Rb$_3$AlO$_3$ (C2/m) by an optimally tuned hybrid (PBE-based) -> tuned share of exact exchange at short range 30.4 %, spread of the Wannier function that it's tuned on 1.33 Å²
WAl$_5$ (P6$_3$22) by r2SCAN meta-GGA -> net magnetic moment 0.00 μB/atom
Sr$_2$CaAlO$_4$F (Fmmm) by DD-r2SCANH with spin-orbit coupling -> excess of the least direct gap over the band gap by DD-r2SCANH 0.40 eV
Hf2CuN (P63/mmc), (10-12) surface by r2SCAN meta-GGA -> surface energy 1.73 J/m2
Zr$_2$BN (I4$_1$/amd), (001) face by r2SCAN meta-GGA -> surface energy 1.63 J/m2
Ti$_3$MoNi (Cmcm), (010) face by r2SCAN meta-GGA (remark: on (010), nearest to Ti) -> barrier to splitting adsorbed H2O in r2SCAN 0.15 eV, transition-state energy for splitting H2O in r2SCAN -0.706 eV
PdZr$_7$O$_{16}$ (P1) by r2SCAN meta-GGA -> shear modulus 81 GPa, Young's modulus 205 GPa
K$_2$SrCdSb$_2$ (Pmc2$_1$) by r2SCAN+rVV10 -> volume 33.1 Å³/atom
Heusler LaCu$_2$In, compare: mixture by DFT-LDA -> calculated band gap in LDA 0.00 eV
Zn2SnGeN4 (Pc) by r2SCAN meta-GGA -> shear modulus 84 GPa, Young's modulus 216 GPa
YWB$_4$ (Pbam) by r2SCAN meta-GGA -> shear modulus 206 GPa, Young's modulus 475 GPa
Au$_2$AsP$_2$ (C2/m), (110) face by learned potential, on a structure that it relaxed and DFT didn't -> adsorption energy of N by a learned potential, on a structure that it relaxed and DFT didn't 0.95 eV
Cs3IO5 (Cmcm) by TASK -> calculated excess of the least direct gap over the band gap in TASK 0.00 eV
PdInSb (F-43m) by r2SCAN meta-GGA -> formation energy -0.40 eV/atom
Au2HfAl (Fm-3m) by r2SCAN meta-GGA -> density 14.02 g/cm³, energy above competing phases 51 meV/atom, cohesive energy 4.72 eV/atom, states at Fermi level 0.26 per eV per atom
ordered Rb0.5K1.5OsO3 (P-3) by r2SCAN meta-GGA -> formation energy -1.43 eV/atom
Ba$_7$SnW$_8$N$_{24}$ (P1) by HSE06 hybrid DFT -> net magnetic moment 0.00 μB/atom
Ca$_4$LaO(BO$_3$)$_3$ (Cm), (010) face by r2SCAN meta-GGA -> surface energy 2.09 J/m2
Hf$_3$TaRu$_4$ (Im-3m) by r2SCAN meta-GGA -> shear modulus 100 GPa, Young's modulus 260 GPa
LuScSiO$_5$ (C2/c) by r2SCAN meta-GGA -> volume 12.1 Å³/atom
Li$_3$RhH$_4$ (Cmcm), (021) face by r2SCAN meta-GGA -> surface energy 0.54 J/m2
Lu$_2$Ni$_2$Al (Immm), (112) face, no spin by DFT-LDA -> surface energy 1.61 J/m2
Sc$_3$Ge$_2$ (P4/mbm), (211) face by r2SCAN meta-GGA (remark: on (211), N next to Sc, H to Ge and Sc) -> barrier to splitting adsorbed NH3 in r2SCAN 0.62 eV, transition-state energy for splitting NH3 in r2SCAN -0.819 eV
YPd$_2$Sn (Fm-3m), (331) face by r2SCAN meta-GGA -> surface energy 1.19 J/m2